Simulation summary

adsorbate-free β-Ga2O3(010), Cl atom (bonded to 2 Ga of the surface) of reacted ZrCl4 (split into Cl3Zr (on Ga and O) and Cl (on Ga)), adsorbed at an areal density of 0.73/nm²; HSE06 ΔSCF on r2SCAN+rVV10 geometries (remark: not checked against measurements; the surface is metastable, as it has a lower form; other products may be lower); Cl 2p3/2 core-level shift (CLS) from the line of Cl bound to Zr in gas-phase ZrCl4 -0.34 eV
adsorbate-free Pd (111) facet, Cl atom (in Cl4W; bonded to W) of the adsorbed product of the step WCl5 → WCl4* + Cl*, adsorbed at an areal density of 0.95/nm²; RPBE ΔSCF on r2SCAN+rVV10 geometries (remark: not checked against measurements; the product may have lower forms); Cl 2p3/2 binding energy shift relative to Cl bonded to H in gas-phase HCl (work function of the adsorbate-free surface added) -4.16 eV
adsorbate-free Ni (111) facet, Cl atom (bonded to 3 Ni of the surface) of the adsorbed product of the step MoO2Cl2 → MoO2Cl* + Cl*, adsorbed at an areal density of 1.20/nm²; RPBE ΔSCF on r2SCAN+rVV10 geometries (remark: not checked against measurements; the product may have lower forms); Cl 2p3/2 binding energy shift relative to Cl bonded to Mo in gas-phase MoO2Cl2 (work function of the adsorbate-free surface added) -2.94 eV
α-cristobalite SiO2(101) with 4.9 Q³ silanols/nm², Cl atom (in Cl2Hf; bonded to Hf; accepting an H bond from O; one of 2 alike) of the adsorbed product of the step O-HfCl3* + H → O-HfCl2* + HCl (earlier: HfCl4 binds at O-H and loses Cl as HCl), adsorbed at an areal density of 0.61/nm²; r2SCAN ΔSCF on r2SCAN+rVV10 geometries (remark: not checked against measurements; the product may have lower forms); Cl 2p3/2 core-level shift (CLS) from the line of Cl bound to Hf in gas-phase HfCl4 -1.79 eV; initial-state component of the Cl 2p3/2 binding energy shift with respect to Cl bound to Hf in gaseous HfCl4 -1.06 eV; final-state component ΔE_final of the Cl 2p3/2 shift from Cl bonded to Hf in HfCl4 gas -0.73 eV
adsorbate-free Ta (110) facet, Cl atom (bonded to 3 Ta of the surface) of the adsorbed product of the step WCl5 → WCl4* + Cl*, adsorbed at an areal density of 0.81/nm²; r2SCAN ΔSCF on r2SCAN+rVV10 geometries (remark: not checked against measurements; the product may have lower forms); Cl 2p3/2 binding energy shift relative to Cl bonded to H in gas-phase HCl (work function of the adsorbate-free surface added) -2.69 eV; Cl 2p3/2 BE shift, initial-state part (adsorbate-free surface WF added, reference: Cl bonded to H in gas-phase HCl) 1.57 eV; Cl 2p3/2 BE shift due to final-state effects, referenced to Cl bound to H in HCl vapor (WF of the adsorbate-free surface added to the BE) -4.26 eV
adsorbate-free Rh (111) facet, Cl atom (in Cl4W; bonded to W, and to Rh of the surface; one of 3 alike) of the adsorbed product of the step WCl5 → WCl4* + Cl*, adsorbed at an areal density of 1.01/nm²; RPBE ΔSCF on r2SCAN+rVV10 geometries (remark: not checked against measurements; the product may have lower forms); Cl 2p3/2 binding energy shift relative to Cl bonded to H in gas-phase HCl (work function of the adsorbate-free surface added) -3.71 eV
a-InGaZnO4 with OH coverage of 6.9 nm⁻², Cl atom (bonded to Ta; Cl-Ta 2.35 Å) of intact adsorbed TaCl5, adsorbed at an areal density of 0.86/nm²; PBEsol ΔSCF on r2SCAN+rVV10 geometries (remark: not checked against measurements; one small patch, and a learned potential made the glass; the surface is metastable, as it has a lower form; at best metastable, as a reacted form is lower; a bond of the surface opens); core-level Cl 2p3/2 binding-energy shift relative to Cl bonded to Ta in gaseous TaCl5, a mean over 5 such atoms -2.96 eV
hydroxylated α-Al2O3(1-102) (4.1 terminal OH/nm², 4.1 bridging OH/nm²), Cl atom (bonded to Al of the surface; accepting 2 H bonds from O) of reacted SiMe3Cl (split into C3H9Si (on O) and Cl (on Al)), adsorbed at an areal density of 0.82/nm²; HSE06 ΔSCF on r2SCAN+rVV10 geometries (remark: not checked against measurements; other products may be lower); Cl 2p3/2 binding energy shift relative to Cl bonded to Si in gas-phase trimethylchlorosilane -1.71 eV
bare TiN(100) surface, Cl atom (bonded to Ti of the surface) of the adsorbed product of the step SiCl3* → SiCl2* + Cl* (earlier: Si2Cl6 dissociates at its bond to SiCl3; SiCl3 = trichlorosilyl), adsorbed at an areal density of 0.86/nm²; r2SCAN ΔSCF on r2SCAN+rVV10 geometries (remark: not checked against measurements; the program warned about the relaxation's electronic state; the product may have lower forms); Cl 2p3/2 binding energy shift relative to Cl bonded to Si in gas-phase Si2Cl6 (work function of the adsorbate-free surface added) -5.86 eV; Cl 2p3/2 BE shift, initial-state part (adsorbate-free surface WF added, reference: Cl bonded to Si in gas-phase Si2Cl6) -3.49 eV; Cl 2p3/2 BE shift due to final-state effects, referenced to Cl bound to Si in Si2Cl6 vapor (WF of the adsorbate-free surface added to the BE) -2.37 eV
am-HfO2 with a surface F concentration of 6.7 at./nm², Cl atom (bonded to Zr, and to 2 Hf of the surface) of intact adsorbed ZrCl4, adsorbed at an areal density of 0.84/nm²; PBEsol ΔSCF on r2SCAN+rVV10 geometries (remark: not checked against measurements; one small patch, and a learned potential made the glass; the surface is metastable, as it has a lower form; a bond of the surface opens); Cl 2p3/2 core-level shift (CLS) from the line of Cl bound to Zr in gas-phase ZrCl4 -1.03 eV
bare GaN(10-10) surface, Cl atom (bonded to Ga of the surface) of reacted Cl2 (split into Cl (on N) and Cl (on Ga)), adsorbed at an areal density of 1.01/nm²; HSE06 ΔSCF on r2SCAN+rVV10 geometries (remark: not checked against measurements; other products may be lower); chemical shift ΔEb of the chlorine 2p3/2 binding energy relative to chlorine bonded to chlorine in Cl2 vapour -4.54 eV
NiSi(010) (clean surface, Pnma indexing, b = shortest axis), Cl atom (bonded to Si) of intact adsorbed SiCl2, adsorbed at an areal density of 0.89/nm²; RPBE ΔSCF on r2SCAN+rVV10 geometries (remark: not checked against measurements; the thin slab distorts; the surface is metastable, as it has a lower form; at best metastable, as a reacted form is lower); Cl 2p3/2 binding energy shift relative to Cl bonded to Si in gas-phase SiCl2 (work function of the adsorbate-free surface added) -2.37 eV
pristine anatase TiO2(101), Cl atom (bonded to Ti of the surface) of reacted SiH2Cl2 (split into ClH2Si (on O and Ti) and Cl (on Ti)), adsorbed at an areal density of 0.86/nm²; r2SCAN ΔSCF on r2SCAN+rVV10 geometries (remark: not checked against measurements; other products may be lower); Cl 2p3/2 core-level shift (CLS) from the line of Cl bound to Si in gas-phase SiH2Cl2 -3.16 eV; initial-state component of the Cl 2p3/2 binding energy shift with respect to Cl bound to Si in gaseous SiH2Cl2 -1.06 eV; final-state component ΔE_final of the Cl 2p3/2 shift from Cl bonded to Si in SiH2Cl2 gas -2.10 eV
bare GaAs(110) surface, Cl atom (bonded to B; Cl-B 1.80 Å) of intact adsorbed BCl3, adsorbed at an areal density of 0.74/nm²; PBEsol ΔSCF on r2SCAN+rVV10 geometries (remark: not checked against measurements); Cl 2p3/2 core-level shift (CLS) from the line of Cl bound to B in gas-phase BCl3 -2.74 eV
(2×2)-O_fcc/Ir(111) at θ_O = 0.25, Cl atom (bonded to Si, and to Ir of the surface) of intact adsorbed SiH3Cl, adsorbed at an areal density of 0.98/nm²; r2SCAN ΔSCF on r2SCAN+rVV10 geometries (remark: not checked against measurements; at best metastable, as a reacted form is lower); Cl 2p3/2 binding energy shift relative to Cl bonded to Si in gas-phase SiH3Cl (work function of the adsorbate-free surface added) -0.93 eV; Cl 2p3/2 BE shift, initial-state part (adsorbate-free surface WF added, reference: Cl bonded to Si in gas-phase SiH3Cl) 1.87 eV; Cl 2p3/2 BE shift due to final-state effects, referenced to Cl bound to Si in SiH3Cl vapor (WF of the adsorbate-free surface added to the BE) -2.80 eV
pristine p(2×2)-reconstructed Ge(100) with buckled dimers, Cl atom (bonded to Ti; one of 3 alike) of intact adsorbed TiCl4, adsorbed at an areal density of 0.78/nm²; HSE06 ΔSCF on r2SCAN+rVV10 geometries (remark: not checked against measurements); Cl 2p3/2 core-level shift (CLS) from the line of Cl bound to Ti in gas-phase TiCl4 -3.02 eV
bare zinc-blende ZnS(110), Cl atom (in Cl3Si; bonded to Si, and to Zn of the surface) of reacted SiCl4 (split into Cl3Si (on S and Zn) and Cl (on Zn)), adsorbed at an areal density of 0.82/nm²; HSE06 ΔSCF on r2SCAN+rVV10 geometries (remark: not checked against measurements; other products may be lower); Cl 2p3/2 core-level shift (CLS) from the line of Cl bound to Si in gas-phase SiCl4 -1.50 eV
bare Co(0001), Cl atom (bonded to Zr, and to 2 Co of the surface; one of 2 alike) of intact adsorbed ZrCl4, coverage 1.19 per nm²; r2SCAN ΔSCF on r2SCAN+rVV10 geometries (remark: not checked against measurements); Cl 2p3/2 binding energy shift relative to Cl bonded to Zr in gas-phase ZrCl4 (work function of the adsorbate-free surface added) -2.03 eV; Cl 2p3/2 BE shift, initial-state part (adsorbate-free surface WF added, reference: Cl bonded to Zr in gas-phase ZrCl4) 0.64 eV; Cl 2p3/2 BE shift due to final-state effects, referenced to Cl bound to Zr in ZrCl4 vapor (WF of the adsorbate-free surface added to the BE) -2.67 eV
bare RuAl(110), Cl atom (in Cl4Ta; bonded to Ta, and to Ru of the surface) of reacted TaCl5 (split into Cl4Ta (on Al and Ru) and Cl (on Al and Ru)), coverage 1.00 per nm²; RPBE ΔSCF on r2SCAN+rVV10 geometries (remark: not checked against measurements; other products may be lower); ΔEB(Cl 2p3/2) + Φ(adsorbate-free surface), relative to the average over 5 Cl bonded to Ta in gaseous TaCl5 -2.43 eV
adsorbate-free Al (111) facet, Cl atom (bonded to Al of the surface) of reacted Si2Cl6 (split into Cl5Si2 (on Al) and Cl (on Al)), adsorbed at an areal density of 0.91/nm²; RPBE ΔSCF on r2SCAN+rVV10 geometries (remark: not checked against measurements; other products may be lower); Cl 2p3/2 binding energy shift relative to Cl bonded to Si in gas-phase Si2Cl6 (work function of the adsorbate-free surface added) -4.19 eV
unterminated 4H-SiC(11-20) surface, Cl atom (bonded to Si of the surface) of reacted HCl (split into Cl (on Si) and H (on C)), adsorbed at an areal density of 0.93/nm²; PBEsol ΔSCF on r2SCAN+rVV10 geometries (remark: not checked against measurements; other products may be lower); Cl 2p3/2 core-level shift (CLS) from the line of Cl bound to H in gas-phase HCl -3.28 eV
OH-terminated m-ZrO2(-111) (4.5 bridging OH nm⁻²), Cl atom (bonded to Zr of the surface) of intact adsorbed Si2Cl6, adsorbed at an areal density of 0.75/nm²; r2SCAN ΔSCF on r2SCAN+rVV10 geometries (remark: not checked against measurements; partly dissociated, with a bond stretched by over 18%; a bond of the surface opens); Cl 2p3/2 core-level shift (CLS) from the line of Cl bound to Si in gas-phase Si2Cl6 -3.31 eV; initial-state component of the Cl 2p3/2 binding energy shift with respect to Cl bound to Si in gaseous Si2Cl6 -1.68 eV; final-state component ΔE_final of the Cl 2p3/2 shift from Cl bonded to Si in Si2Cl6 gas -1.63 eV
(2×1)-reconstructed Si(100) surface with each dimer atom capped by one H, Cl atom (in Cl4HMo; bonded to Mo; 5.1 Å above the adsorbate-free surface's top heavy atom) of reacted MoOCl4 (split into Cl4Mo (on H) and O (on Si)), adsorbed at an areal density of 0.85/nm²; r2SCAN ΔSCF on r2SCAN+rVV10 geometries (remark: not checked against measurements; other products may be lower; less sure, as electrons probably drifted into a level that the hole pulls down); Cl 2p3/2 core-level shift (CLS) from the line of Cl bound to Mo in gas-phase MoOCl4 -2.52 eV; final-state component ΔE_final of the Cl 2p3/2 shift from Cl bonded to Mo in MoOCl4 gas -1.32 eV
adsorbate-free Pt (111) facet, Cl atom (bonded to 3 Pt of the surface) of the adsorbed product of the step BCl3 → BCl2* + Cl*, adsorbed at an areal density of 0.94/nm²; PBEsol ΔSCF on r2SCAN+rVV10 geometries (remark: not checked against measurements; the program warned about the relaxation's electronic state; the product may have lower forms); Cl 2p3/2 binding energy shift relative to Cl bonded to B in gas-phase BCl3 (work function of the adsorbate-free surface added) -2.43 eV